{"compound": "amorphous InGaZnO4 (a-InGaZnO4)", "system": "O atom (of a hydroxyl; neighbours Ga at 1.95 Å (which has 4 O), Ga at 1.95 Å (5 O); H at 0.976 Å; 0.98 Å from the defect) at interstitial H (charge -1; as a hydroxyl; nearest metals Ga at 2.4 Å, Ga at 2.5 Å, Zn at 2.8 Å, Ga at 2.9 Å and Ga at 3.1 Å)", "method": "HSE06 ΔSCF on r2SCAN geometries", "remark": "a learned potential made the glass; metals trap two of the electrons, and in HSE06 such forms are almost never as stable as charge +1; without the cell's charged background, about 0.2 eV higher per unit of positive charge", "EB(O 1s) − ⟨EB(O 1s, defect-free film)⟩ [eV]": 2.22}
{"compound": "methylated amorphous SiO2 (a model of SiOCH), with 2.8 Si-CH3 and 1.4 OH per nm²", "system": "reaction O-H* + MoO2Cl2 → O-MoO2Cl* + HCl at a full inhibitor layer of acetic acid (bound by AcOH + OH* → C2H3O2* + H2O; 0.7 per nm²), 1.45 nm² cell", "method": "HSE06-D3(BJ)//r2SCAN+rVV10", "remark": "not checked against measurements; one patch of a glass that a learned potential made; the slab may have a lower form", "transition-state energy referenced to the reactants at infinite separation [eV]": 0.54, "barrier height measured from the adsorbed state [eV]": 1.19, "reaction energy before product desorption, relative to the separated reactants [eV]": -0.10, "reaction energy to the fully separated products, referenced to the separated reactants [eV]": 0.20}
{"compound": "a-HfO2 with an OH site density of 6.7 sites/nm²", "system": "reaction OH* + BuCCH → C6H9* + H2O (BuCCH = 1-hexyne), 1.19 nm² supercell", "method": "optB88-vdW//r2SCAN+rVV10", "remark": "r2SCAN+rVV10 missed its lab check on barriers; one patch of a glass that a learned potential made", "barrier height measured from the adsorbed state [eV]": 1.11, "transition-state energy referenced to the reactants at infinite separation [eV]": 0.03}
{"compound": "the reaction 1/2 [RuCl2(CO)3]2(g) + HCHO(g) → Ru(s) + 4 CO(g) + 2 HCl(g)", "method": "rev-vdW-DF2", "remark": "this method missed its lab check, putting depositions too far uphill", "ZPE-uncorrected reaction energy (electronic energies only) [eV]": 3.58, "reaction Gibbs energy at 200 °C with all gaseous species at partial pressures of 1 bar [eV]": 0.13, "reaction Gibbs energy at 300 °C with all gaseous species at partial pressures of 1 bar [eV]": -0.51, "reaction Gibbs energy at 400 °C with all gaseous species at partial pressures of 1 bar [eV]": -1.15}